Within DFT (r2SCAN), Zn3PBrI2 (space group Pm) is found to have an average distance from the Zn site to its first coordination shell of 2.508 Å.